Computed values

crystal & symmetry & case & method & remark & pair interaction energy (negative = attractive) [eV] \\
\hline
Y$_{3}$MnAlPS$_{6}$ & P1 & widely separated impurity pair & optB88-vdW & not the ground state; doubtful: it includes the strain energy of another functional's geometry & -0.083 \\